[r2SCAN] Pt3Cu2Al3 (P4mm, #99), Co_Cu (next to 8 Al and 4 Pt), 1 of 8 replaced: a-axis length = 3.925 Å, lattice constant c = 7.346 Å, average bond length at the dopant site (12 nearest neighbors) = 2.694 Å, ΔV_atom/V_atom = -0.952 %
[r2SCAN] IrPtNi4Al6 (P1, #1), Hg_Al (site 4 of 6), 1 of 18 replaced: a-axis length = 2.921 Å, lattice constant b = 6.551 Å, lattice constant c = 8.352 Å, average bond length at the dopant site (13 nearest neighbors) = 2.777 Å, ΔV_atom/V_atom = 1.732 %